tetragonal Ca4As2O(001)/cubic gallium phosphide (110) heterointerface by r2SCAN+rVV10 with HSE06 band edges -> valence offset (film less substrate) 0.19 eV, conduction offset (film less substrate) -0.17 eV
tetragonal Ti4O5(101)/hexagonal molybdenum diselenide (0001) interface by r2SCAN+rVV10 (remark: this method failed a lab check: work of separation) -> work of separation 1.30 J/m²
cubic yttrium oxide (110)/tetragonal InGaSb2(112) [zincblende (110)] heterointerface by r2SCAN+rVV10 with HSE06 band edges -> valence offset (film less substrate) -2.55 eV, conduction offset (film less substrate) 3.01 eV
calcium titanate (100) covered by nickel monoaluminide (110) by r2SCAN+rVV10 -> spacing 1.97 Å
cubic YMg(110)/rhombohedral bismuth telluride (0001) interface by r2SCAN+rVV10 (remark: this method failed a lab check: work of separation) -> work of separation 1.68 J/m²
aluminum fluoride (11−20) covered by titanium(0001) by r2SCAN+rVV10 with HSE06 band edges (remark: the interface didn't stay intact) -> electron barrier 3.02 eV
Pnma YCrO3(001) on Pm-3m SrTiO3(110) by r2SCAN+rVV10 with HSE06 band edges -> valence offset (film less substrate) 0.96 eV, conduction offset (film less substrate) 2.05 eV
cubic SiC2N4(100) (distorted by relaxation)/cubic ruthenium aluminide (100) interface by r2SCAN+rVV10 (remark: this method missed its lab check) -> electronic permittivity of the film along the normal 2.38
half-Heusler niobium iron antimonide (110)/silica(100) (P41212) heterointerface by r2SCAN+rVV10 with HSE06 band edges -> valence offset (film less substrate) 3.17 eV, conduction offset (film less substrate) -3.13 eV
hexagonal gallium nitride (10-10)/hexagonal potassium bismuthide (0001) heterointerface by r2SCAN+rVV10 with HSE06 band edges -> valence offset (film less substrate) -1.16 eV, conduction offset (film less substrate) 1.87 eV
cubic iron rhodium (100)/rutile-type cobalt(II) fluoride (110) interface by r2SCAN+rVV10 -> shortest distance across 1.96 Å, interface dipole -1.75 eV
amorphous SiO2/largely crystalline HfO2 with a layer of Zr oxide at 10.9×10¹⁴ cations/cm² by r2SCAN (remark: a learned potential made the glass; this method failed its lab check) -> threshold shift -0.118 V, added thickness 3.901 Å, energy per cation from its crystalline oxide 0.341 eV
Pt3Sn(111) on Pt2Si(100) (ThH2 structure) by r2SCAN+rVV10 -> work of separation 3.08 J/m², work of adhesion (at most twice the metal's surface energy) 3.08 J/m², contact angle 37 degrees, spacing 2.10 Å
R-3c Al2O3(0001) on R-3m Bi2Se3(0001) by r2SCAN+rVV10 -> work of separation 0.40 J/m², shortest distance across 2.73 Å, interface dipole 0.40 eV
I41/amd HfSiO4(110) on Pnma Mg2SiO4(100) by r2SCAN+rVV10 -> work of separation 0.67 J/m², shortest distance across 1.98 Å, interface dipole 0.05 eV
sodium niobate–calcium hafnate heterointerface on SrTiO3(001) by a dielectric-dependent hybrid + SOC (remark: this method failed a lab check: barrier for electrons) -> electron barrier from the first layer into the second 3.027 eV
silica with an OsRu overlayer by r2SCAN (remark: a learned potential made the glass) -> effective work function 4.444 eV, work function of the parted electrode 4.623 eV, unrelaxed work of separation 1.060 J/m²
alumina with an AuCr overlayer by r2SCAN (remark: a learned potential made the glass) -> work function of the parted electrode 4.470 eV, unrelaxed work of separation 1.057 J/m²
orthorhombic CaNb2O4(010)/layered hexagonal MgMoN2(0001) interface by r2SCAN+rVV10 -> work of separation 3.32 J/m², shortest distance across 2.20 Å
Mn2Ga2S5 (2L) by r2SCAN+rVV10 (remark: this method failed a lab check: work of separation) -> work of separation 0.267 J/m²
cubic lanthanum tristannide (100)/cubic RuGe(100) stack by r2SCAN+rVV10 with HSE06 band edges (remark: this method failed a lab check: a barrier's change between two metals on one substrate) -> electron barrier 0.35 eV, hole barrier 0.20 eV
cobalt disilicide/silicon(111), with segregated F by r2SCAN -> interface energy -0.38 J/m²
chromium/H-terminated diamond(111) by r2SCAN with HSE06 band edges (remark: this method failed its lab check) -> electron barrier 4.65 eV, hole barrier 0.64 eV
Fd-3m Ti2C(110) on Fm-3m CaO(100) by r2SCAN+rVV10 with HSE06 band edges (remark: this method failed a lab check: a barrier's change between two metals on one substrate) -> electron barrier 1.47 eV, hole barrier 3.84 eV